Simulation summary

## Hf(AsO4)Cl [C2/c, monoclinic]
r2SCAN results
ρ: 4.88 g/cc
decomposition energy ΔE_d (compound minus competing phases): 24 meV atom⁻¹
atomisation energy per atom: 5.39 eV/atom

## Ti3BiN [Cmcm, orthorhombic]
r2SCAN results
ρ: 7.61 g/cc
decomposition energy ΔE_d (compound minus competing phases): 44 meV atom⁻¹
atomisation energy per atom: 5.15 eV/atom
electronic DOS g(E_F): 0.73 per eV per atom

## SbC2F3 [Pm]
r2SCAN+rVV10 results
ρ: 4.10 g/cc
decomposition energy ΔE_d (compound minus competing phases): 27 meV atom⁻¹
atomisation energy per atom: 5.13 eV/atom

## Li2NiAuO4 [I4/mmm, tetragonal]
r2SCAN+U results
ρ: 7.45 g/cc
electronic DOS g(E_F): 0.277 per eV per atom

## CuGaCl4 [P-42c, tetragonal]
r2SCAN+rVV10 results
ρ: 3.23 g/cc
decomposition energy ΔE_d (compound minus competing phases): -34 meV atom⁻¹
atomisation energy per atom: 3.22 eV/atom

## Np2In5Ga [Pbam, orthorhombic]
r2SCAN results
ρ: 9.52 g/cc
decomposition energy ΔE_d (compound minus competing phases): -4 meV atom⁻¹
atomisation energy per atom: 3.35 eV/atom
electronic DOS g(E_F): 0.51 per eV per atom

## Mn3O4(OH)2 [C2, monoclinic]
r2SCAN+U results
ρ: 4.56 g/cc
decomposition energy ΔE_d (compound minus competing phases): 12 meV atom⁻¹

## Ti2Be [P4/mmm, tetragonal]
r2SCAN+rVV10 results
ρ: 3.90 g/cc
atomisation energy per atom: 4.38 eV/atom
electronic DOS g(E_F): 0.349 per eV per atom